DFT results

We ran rev-vdW-DF2 on the band of the bend of OH bonded to Si (mixed with the Si-O stretch of OH bonded to Si; motion of the slab's own bonds; the 5th highest in wavenumber of 6 such; one mode per cell) at the reacting site before the step Si-O-H* + HfCl4 → Si-O-HfCl3* + HCl (earlier: SiCl4 binds at O-H and loses Cl as HCl, then H2O replaces the grafted group's Cl with OH, releasing HCl (three times)) on alpha-cristobalite SiO2 (101) surface carrying 4.9 × 10¹⁴ single silanols/cm² (1.6 nm² cell) (remark: not checked against measurements) and found that its infrared intensity (per cell, field normal to the surface) is 23 km/mol.